Computed values

| Formula | Symmetry | Functional | Result |
|---|---|---|---|
| Bi2S6Sr5Te2 | P-3m1, #164 | r2SCAN+rVV10 | mean phonon frequency (Sr) 122 cm-1; mean phonon frequency (Bi) 74 cm-1; mean phonon frequency (Te) 100 cm-1; mean phonon frequency (S) 195 cm-1 |
| Sr2OTe | P4/nmm | r2SCAN+rVV10 | mean phonon frequency (Sr) 125 cm-1; mean phonon frequency (O) 331 cm-1; mean phonon frequency (Te) 86 cm-1 |
| B2 NiSi | Pm-3m | r²SCAN | mean phonon frequency (Ni) 145 cm-1; mean phonon frequency (Si) 272 cm-1 |
| KGaP4O12 | C2/m | r²SCAN | mean phonon frequency (K) 107 cm-1; mean phonon frequency (Ga) 234 cm-1; mean phonon frequency (P) 645 cm-1; mean phonon frequency (O) 537 cm-1 |
| rock-salt cadmium sulfide | Fm-3m, #225 | r²SCAN | mean phonon frequency (Cd) 93 cm-1; mean phonon frequency (S) 191 cm-1 |
| strontium bismuth selenide SrBi2Se4 | R-3m, #166 | r2SCAN+rVV10 | mean phonon frequency (Sr) 122 cm-1; mean phonon frequency (Bi) 73 cm-1; mean phonon frequency (Se) 122 cm-1 |
| lanthanum bismuth indium oxide La2BiInO7 | Imma, #74 | r²SCAN | mean phonon frequency (La) 131 cm-1; mean phonon frequency (Bi) 161 cm-1; mean phonon frequency (In) 169 cm-1; mean phonon frequency (O) 379 cm-1 |
| yttrium copper oxide YCuO3 | Pbcm, #57 | r²SCAN | mean phonon frequency (Y) 177 cm-1; mean phonon frequency (Cu) 287 cm-1; mean phonon frequency (O) 444 cm-1 |
| lanthanum magnesium zinc sulfide La2MgZnS5 | Cmc21, #36 | r²SCAN | mean phonon frequency (La) 109 cm-1; mean phonon frequency (Mg) 216 cm-1; mean phonon frequency (Zn) 147 cm-1; mean phonon frequency (S) 227 cm-1 |
| niobium selenide Nb2Se | C2/m, #12 | r²SCAN | mean phonon frequency (Nb) 172 cm-1; mean phonon frequency (Se) 172 cm-1 |
| zinc manganese sulfide Zn4MnS5 | P3m1, #156 | r²SCAN | mean phonon frequency (Zn) 149 cm-1; mean phonon frequency (Mn) 168 cm-1; mean phonon frequency (S) 267 cm-1 |
| titanium tantalum carbide TiTa2C3 | Immm, #71 | r²SCAN | mean phonon frequency (Ti) 263 cm-1; mean phonon frequency (Ta) 149 cm-1; mean phonon frequency (C) 605 cm-1 |
| hafnium aluminum carbide HfAl4C4 | P-3m1, #164 | r²SCAN | mean phonon frequency (Hf) 143 cm-1; mean phonon frequency (Al) 369 cm-1; mean phonon frequency (C) 600 cm-1 |
| Bi3ClO4 | C2/c, #15 | r²SCAN | mean phonon frequency (Bi) 107 cm-1; mean phonon frequency (O) 374 cm-1; mean phonon frequency (Cl) 102 cm-1 |
| zinc-blende ZnPo | - | r2SCAN+rVV10 | mean phonon frequency 108 cm-1; Debye temperature of the mean phonon frequency 206 K; widest phonon gap 45 cm-1; zero point energy 20.0 meV/atom; isochoric specific heat at 298 K 0.177 J/(g K) |
| CsSeCN | Pnma | r2SCAN+rVV10 | mean phonon frequency (Cs) 57 cm-1; mean phonon frequency (C) 718 cm-1; mean phonon frequency (N) 514 cm-1; mean phonon frequency (Se) 107 cm-1 |
| B6O18SnSr7 | R-3, #148 | r²SCAN | mean phonon frequency (Sr) 133 cm-1; mean phonon frequency (Sn) 214 cm-1; mean phonon frequency (B) 896 cm-1; mean phonon frequency (O) 466 cm-1 |
| cobalt titanium silicide Co2TiSi | Fm-3m, #225 | r²SCAN | mean phonon frequency (Co) 209 cm-1; mean phonon frequency (Ti) 280 cm-1; mean phonon frequency (Si) 314 cm-1 |
| Sb2S3 | P21/c | r2SCAN+rVV10 | mean phonon frequency (Sb) 115 cm-1; mean phonon frequency (S) 219 cm-1 |
| barium europium platinum oxide BaEu2PtO5 | P-4b2, #117 | r²SCAN | mean phonon frequency (Ba) 90 cm-1; mean phonon frequency (Eu) 127 cm-1; mean phonon frequency (Pt) 156 cm-1; mean phonon frequency (O) 352 cm-1 |
| K2(HCO3)F·H2O | P21/m, #11 | r²SCAN | mean phonon frequency (K) 125 cm-1; mean phonon frequency (H) 1712 cm-1; mean phonon frequency (C) 994 cm-1; mean phonon frequency (O) 449 cm-1; mean phonon frequency (F) 203 cm-1 |
| BP3N6 | P21/c | r²SCAN | mean phonon frequency (B) 772 cm-1; mean phonon frequency (P) 589 cm-1; mean phonon frequency (N) 708 cm-1 |
| Ba2Gd2O13Si4 | C2/c, #15 | r²SCAN | mean phonon frequency (Ba) 100 cm-1; mean phonon frequency (Gd) 137 cm-1; mean phonon frequency (Si) 587 cm-1; mean phonon frequency (O) 481 cm-1 |
| Th3N4 | R-3m | r²SCAN | mean phonon frequency (Th) 118 cm-1; mean phonon frequency (N) 386 cm-1 |
| ClMn2O4P | Pna21, #33 | r2SCAN+U | mean phonon frequency (Mn) 175 cm-1; mean phonon frequency (P) 638 cm-1; mean phonon frequency (O) 499 cm-1; mean phonon frequency (Cl) 160 cm-1 |
| cesium arsenate (Cs3AsO4) | Pnma, #62 | r²SCAN | mean phonon frequency (Cs) 64 cm-1; mean phonon frequency (As) 312 cm-1; mean phonon frequency (O) 381 cm-1 |
| manganese silicide Mn4Si7 | P-4c2, #116 | r²SCAN | mean phonon frequency 318 cm-1; Debye temperature of the mean phonon frequency 610 K; widest phonon gap 0 cm-1; zero point energy 59.2 meV/atom; isochoric specific heat at 298 K 0.536 J/(g K) |
| Rb4SiTe4 | P42/nmc, #137 | r2SCAN+rVV10 | mean phonon frequency (Rb) 68 cm-1; mean phonon frequency (Si) 314 cm-1; mean phonon frequency (Te) 81 cm-1 |
| sodium barium tantalum sulfide NaBa3TaS6 | R-3c, #167 | r2SCAN+rVV10 | mean phonon frequency (Na) 159 cm-1; mean phonon frequency (Ba) 89 cm-1; mean phonon frequency (Ta) 111 cm-1; mean phonon frequency (S) 217 cm-1 |
| magnesium zinc iron oxide Mg30ZnFeO32 | P4/mmm, #123 | r2SCAN+U | mean phonon frequency (Mg) 350 cm-1; mean phonon frequency (Zn) 184 cm-1; mean phonon frequency (Fe) 232 cm-1; mean phonon frequency (O) 445 cm-1 |
| strontium rhodium ruthenium oxide Sr2RhRuO6 | R-3, #148 | r²SCAN | mean phonon frequency (Sr) 136 cm-1; mean phonon frequency (Rh) 232 cm-1; mean phonon frequency (Ru) 252 cm-1; mean phonon frequency (O) 390 cm-1 |
| K2AgF4 | P21/c | r²SCAN | mean phonon frequency (K) 139 cm-1; mean phonon frequency (Ag) 142 cm-1; mean phonon frequency (F) 234 cm-1 |